DFT results

With PBEsol, we obtain for Sr2LaTaO6 (space group R-3) a shear modulus (Hill average) of 48.79 GPa, a Young's modulus (Hill average) of 129.8 GPa, an elastic constant C11 of 230.6 GPa, an elastic constant C12 of 112.9 GPa and an elastic constant C13 of 73.71 GPa.
With PET-OMat-S+D3(BJ) (machine-learned potential), we obtain for MgN<sub>4</sub>Th<sub>2</sub>Zn (space group Pmm2, no. 25) a shear modulus (Hill average) of 49.96 GPa, a Young's modulus (Hill average) of 129.8 GPa, a highest zone-centre vibration of the computed cell of 577.1 cm⁻¹, an energy of mixing from MgThN2 and ZnThN2 in the Pmmn structure of -10.73 meV/atom, a Poisson's ratio (Hill average) of 0.299 and a longitudinal speed of sound in a polycrystal of 4.610 km/s.
Calculations on NaLi2P (space group R3m) with PET-OMat-S (machine-learned potential) yield a shear modulus (Hill average) of 17.50 GPa, a Young's modulus (Hill average) of 42.53 GPa, an elastic constant C11 of 80.36 GPa, an elastic constant C12 of 15.87 GPa, an elastic constant C13 of 3.25 GPa and an elastic constant C33 of 37.83 GPa.
With PET-OMat-S (machine-learned potential), we obtain for Co<sub>2</sub>Ge<sub>3</sub>Ni (space group C2/m, no. 12) a shear modulus (Hill average) of 29.92 GPa, a Young's modulus (Hill average) of 83.73 GPa, a Poisson's ratio (Hill average) of 0.399, a longitudinal speed of sound in a polycrystal of 4.597 km/s, a transverse speed of sound in a polycrystal of 1.882 km/s and an elastic Debye temperature of 270.2 K.
Calculations on AlHf<sub>2</sub>Ni<sub>2</sub>Sb (space group I-42d, no. 122) with PBEsol yield a shear modulus (Hill average) of 84.50 GPa, a Young's modulus (Hill average) of 211.2 GPa, an elastic constant C11 of 264.9 GPa, an elastic constant C12 of 80.72 GPa, an elastic constant C13 of 78.85 GPa and an elastic constant C33 of 259.4 GPa.
With PET-MAD-S 1.6 (machine-learned potential), we obtain for Rb4KAgTe2H2 (space group I4/mmm) a shear modulus (Hill average) of 9.10 GPa, a Young's modulus (Hill average) of 23.48 GPa, a highest zone-centre vibration of the computed cell of 1342 cm⁻¹, a Poisson's ratio (Hill average) of 0.290, a longitudinal speed of sound in a polycrystal of 2.787 km/s and a transverse speed of sound in a polycrystal of 1.516 km/s.
With SevenNet-0 (machine-learned potential), we obtain for AlInO<sub>4</sub>Zn (space group Imma, no. 74) a shear modulus (Hill average) of 64.71 GPa, a Young's modulus (Hill average) of 170.4 GPa, a highest zone-centre vibration of the computed cell of 621.9 cm⁻¹, an energy of mixing from ZnAl2O4 and ZnIn2O4 in the Fd-3m structure of 70.67 meV/atom, a Poisson's ratio (Hill average) of 0.316 and a longitudinal speed of sound in a polycrystal of 6.573 km/s.
With PBEsol, we obtain for CdPb3S3Se (space group Pmmm) a shear modulus (Hill average) of 29.47 GPa, a Young's modulus (Hill average) of 76.24 GPa, a Poisson's ratio (Hill average) of 0.293, a longitudinal speed of sound in a polycrystal of 3.645 km/s, a transverse speed of sound in a polycrystal of 1.970 km/s and an elastic Debye temperature of 224.3 K.
With MACE-MPA-0+D3(BJ) (machine-learned potential), we obtain for MgSc2Se4 (space group I-42m) a shear modulus (Hill average) of 11.36 GPa, a Young's modulus (Hill average) of 30.43 GPa, an elastic constant C11 of 37.42 GPa, an elastic constant C12 of 26.02 GPa, an elastic constant C13 of 28.41 GPa and an elastic constant C33 of 47.73 GPa.
With PET-OMAD-S (machine-learned potential), we obtain for B2NP (space group P3m1) a shear modulus (Hill average) of 164.0 GPa, a Young's modulus (Hill average) of 392.9 GPa, an elastic constant C11 of 386.1 GPa, an elastic constant C12 of 85.93 GPa, an elastic constant C13 of 109.5 GPa and an elastic constant C33 of 621.0 GPa.
With PBEsol, we obtain for BaPb<sub>2</sub>S<sub>3</sub> (space group Immm, no. 71) a shear modulus (Hill average) of 16.42 GPa, a Young's modulus (Hill average) of 44.78 GPa, a Poisson's ratio (Hill average) of 0.363, a longitudinal speed of sound in a polycrystal of 3.436 km/s and a transverse speed of sound in a polycrystal of 1.592 km/s.
Calculations on CaLi<sub>2</sub>Na<sub>2</sub>P<sub>2</sub> (space group R-3m, no. 166) with PET-OMAD-S (machine-learned potential) yield a shear modulus (Hill average) of 28.64 GPa, a Young's modulus (Hill average) of 68.09 GPa, an elastic constant C11 of 87.19 GPa, an elastic constant C12 of 18.78 GPa, an elastic constant C13 of 19.35 GPa and an elastic constant C33 of 49.57 GPa.
With PET-MAD-S 1.6 (machine-learned potential), we obtain for IrNaSe<sub>2</sub> (space group R3m, no. 160) a shear modulus (Hill average) of 24.02 GPa, a Young's modulus (Hill average) of 63.74 GPa, an elastic constant C11 of 130.8 GPa, an elastic constant C12 of 47.68 GPa, an elastic constant C13 of 35.24 GPa and an elastic constant C33 of 76.69 GPa.
Calculations on TiW (space group Cmmm, no. 65) with PET-OMAD-S (machine-learned potential) yield a shear modulus (Hill average) of 40.84 GPa, a Young's modulus (Hill average) of 114.1 GPa, a Poisson's ratio (Hill average) of 0.397, a longitudinal speed of sound in a polycrystal of 4.410 km/s, a transverse speed of sound in a polycrystal of 1.821 km/s and an elastic Debye temperature of 245.4 K.
Calculations on BrCl<sub>2</sub>Cu<sub>2</sub>HgI (space group P1, no. 1) with PET-OMAD-S (machine-learned potential) yield a shear modulus (Hill average) of 7.56 GPa, a Young's modulus (Hill average) of 20.15 GPa, a highest zone-centre vibration of the computed cell of 245.8 cm⁻¹, an energy of mixing from Cu2HgBr3I and Cu2HgCl3I in the P1 structure of 0.233 meV/atom, a Poisson's ratio (Hill average) of 0.333 and a longitudinal speed of sound in a polycrystal of 2.356 km/s.
With PET-OMat-S (machine-learned potential), we obtain for AlIn<sub>7</sub>N<sub>4</sub>P<sub>4</sub> (space group P3m1, no. 156) a shear modulus (Hill average) of 27.15 GPa, a Young's modulus (Hill average) of 73.07 GPa, an elastic constant C11 of 105.4 GPa, an elastic constant C12 of 64.92 GPa, an elastic constant C13 of 55.11 GPa and an elastic constant C33 of 153.7 GPa.